hR24-tungsten triboride; DFT (r2SCAN); net moment: 0.0 μB/atom
rhombohedral Bi2SnTe4 (R-3m); r²SCAN+rVV10; volume: 34 Å³/atom
V3MoO6 (R3); r²SCAN+U; free energy of adsorbed OH: -0.15 eV; overpotential of oxygen evolution: 1.77 V; free energy of the step from OH to O: 0.16 eV; distance from 1.6 eV of the free energy of the step from OH to O: 1.44 eV
trigonal AuSe2Sn3(01-12) (P-3m1); r²SCAN+rVV10; work function: 4.3 eV
triclinic Bi16O40S7Si(1-10) (P1); DFT (r2SCAN); surface energy: 0.5 J/m2
cubic Bi12GeO20 (I23); r²SCANh; energy of formation: -1.3 eV/atom
rhombohedral Fe8Ir (R-3); DFT (r2SCAN); net moment: 2.5 μB/atom
orthorhombic Pd2SiTm(101) (Pnma); RPBE; adsorption energy of H by RPBE: -0.43 eV; adsorption energy of S by RPBE: -1.898 eV; adsorption energy of H less that of S by RPBE: 1.47 eV